Calculated properties

formula  symmetry  theory  result
SnS2O6  Pa-3, #205  DFT-PBE  density 3.479 g cm⁻³; average nearest-neighbor distance ⟨d_NN⟩ 1.624 Å; a-axis length 8.104 Å; average S-site bond length (3 nearest neighbors) 1.567 Å
NaAu2N  P4/mmm, #123  DFT-PBEsol  density 8.546 g cm⁻³; average nearest-neighbor distance ⟨d_NN⟩ 2.164 Å; a-axis length 4.144 Å; c-axis length 4.875 Å; average Na-site bond length (2 nearest neighbors) 2.438 Å
ZnIn2HfO6  P-6m2, #187  DFT-PBE  density 7.143 g cm⁻³; average nearest-neighbor distance ⟨d_NN⟩ 2.067 Å; a-axis length 3.520 Å; c-axis length 12.34 Å; average Zn-site bond length (5 nearest neighbors) 2.081 Å
C5Si9  R3m  DFT-PBEsol  density 3.037 g cm⁻³; average nearest-neighbor distance ⟨d_NN⟩ 1.922 Å; a-axis length 3.145 Å; c-axis length 59.89 Å; average C-site bond length (4 nearest neighbors) 1.908 Å